Computed values

Compound, Symmetry, Case, Theory, Remark, Result, observed
anatase-type tin dioxide, -, "(001) face, slab thickness = 10.4 Å", GGA-PBE, -, work function φ 6.36 eV, "SnO2 (rutile, P42/mnm): work function = 4.9 eV (nominal, varies with doping and surface)"
SnSi2Ge3, I-4m2, "(100) surface, 8.1 Å film, hydrogen-capped", GGA-PBE, -, calculated smallest direct gap 0.844 eV, -
Sb3GaSe4Te2, Cm, "two-dimensional crystal, 2-layer slab", r2SCAN+D4, doubtful, EA 4.26 eV, -
Al3Tl3P3Sb2As, P31m, -, GGA-PBEsol, -, alloy formation enthalpy from the P3m1 parent compounds TlAlPAs and TlAlPSb -3.363 meV atom⁻¹, -
Al6Ag2NiPt, Cm, -, LDA, -, density of states N(E) averaged over approximately EF ± 0.4 eV 0.204 states/eV per atom, -
Eu4ClF7, P-43m, -, GGA-PBE, doubtful: it includes the strain energy of another functional's geometry, alloy formation enthalpy from the Fm-3m parent compounds EuF2 and EuCl2 69.19 meV atom⁻¹, -
ZrTiN2, R-3m, -, optB86b-vdW, doubtful: it includes the strain energy of another functional's geometry, formation energy per atom -1.92 eV atom⁻¹, -
ZnMg2CdO4, Amm2, -, GGA-PBEsol, doubtful, orientationally averaged effective hole mass (harmonic average) 2.488 m₀, -